Task: estimate the optB88-vdW+U result for Rh substituting for Ni in NiO (R-3m) (1 in 14).
Answer: total spin moment m_s of the cell 1 Bohr magnetons and largest on-site spin moment 1.729 Bohr magnetons